First-principles data

CsRbAg2F6 in I422 was studied in AM05 (remark: doubtful: it includes the strain energy of another functional's geometry), where its mixing enthalpy with respect to I4/mcm CsAgF3 and I4/mcm RbAgF3 equals 1.900 meV atom⁻¹.